Simulation summary

1. Ti10Ga6C [P-31m], germanium incorporated on the gallium sublattice (Ge_{Ga}), site fraction 1/18: r2SCAN+SOC N(E) within ~0.4 eV of E_F 0.836 states/eV per atom
2. Ge3C(11-20) surface [R-3m], film 9.1 angstroms in thickness: r²SCAN surface energy per unit area 0.72 J m⁻²
3. Ca4Au3Sb [I4/mmm], neutral antimony-on-gold antisite (Sb_{Au}) (8-fold site), 32-atom simulation cell, with respect to the elemental phases: r2SCAN+D3(BJ)-ATM+SOC (remark: doubtful: it includes the strain energy of another functional's geometry) ΔE_f -0.86 eV
4. Y4ON [F222]: LDA (remark: doubtful: it includes the strain energy of another functional's geometry) excess enthalpy over a mechanical mixture of I41/amd Y2O and I41/amd Y2N -11.16 meV atom⁻¹
5. TaNb3Mo [P-1], bismuth incorporated on the tantalum sublattice (Bi_{Ta}), site fraction 1/6: r²SCAN N(E) within ~0.4 eV of E_F 0.962 states/eV per atom
6. Zr3SSe5 [Cm]: HSE06+D3 calculated band gap 1.14 eV
7. B19 VPt [Pmma], (001) surface, 9.5 Å film: r²SCAN surface energy per unit area 2.17 J m⁻²
8. Zr2AsN [P4/mmm]: PBEsol (remark: without LO-TO splitting) highest-frequency Γ mode without LO–TO splitting 358 cm⁻¹
9. ordered Hf0.25Zr1.75N [P3m1]: r²SCAN mass density 7.411 g/cc, mean nearest-neighbour distance 2.265 Å, unit-cell parameter a 6.563 Å, lattice constant c 5.245 Å, mean interatomic distance between hafnium and its 3 nearest neighbouring atoms 2.232 Å, mean interatomic distance between zirconium and its 3 nearest neighbouring atoms 2.284 Å
10. TaAlCo2Cu2 [Imm2]: HSE06 calculated band gap 0.00 eV
11. Zr6RuIn [R-3], neutral indium vacancy defect (Vac_{In}), 32-atom simulation cell: HSE06 N(E) within ~0.4 eV of E_F 0.750 states/eV per atom
12. Pd5Se2(0 0 1) surface [C2/c], film 13.6 angstroms in thickness: HSE06 N(E) within ~0.2 eV of E_F 0.385 states/eV per atom